Calculated properties

[GGA-PBEsol] AlB2N2P (space group P3m1): ΔEf = -0.69 eV/atom
[r²SCAN] NbSiC2 (space group P3m1): ΔEf = 0.03 eV/atom
[PBE+D4] AlGa2PSb2 (space group I-4m2): ΔEf = -0.14 eV/atom
[GGA-PBEsol] PdAuGaSb (space group P3m1): ΔEf = -0.30 eV/atom
[optB86b-vdW] MoWTaN3 (space group P3m1): ΔEf = -0.71 eV/atom
[GGA-PBEsol] WSiN2 (space group P3m1): ΔEf = -0.71 eV/atom
[MACE-MPA-0 (machine-learned potential)] HfSiC2 (space group R3m): ΔEf = 0.08 eV/atom
[MACE-MPA-0 (machine-learned potential)] InCuPt2 (space group P4/mmm): ΔEf = -0.37 eV/atom